Calculated properties

DFT (r2SCAN) run on TiNb2HfSi4 in R3m, neutral missing silicon atom (next to 3 Hf and 3 Ti), 32-atom supercell finished: average DOS within approximately ±0.4 eV of the Fermi level = 0.561 states/eV per atom
DFT (r2SCAN) run on Co3Li4OF8 in Cm, neutral missing fluorine atom (site 6 of 8), 48-atom simulation cell, with respect to the elemental phases (remark: doubtful: it includes the strain energy of another functional's geometry) finished: formation energy = 5.17 eV
MACE-MPA-0 (machine-learned potential) run on SnTiPbBaO6 in Pm finished: heat of formation = -2.39 eV per atom
PW91 run on w-InN, (11-20) surface, 3.5 Å thin film finished: EA = 4.30 eV; vs lab value: InN (P63mc): electron affinity 5.7 eV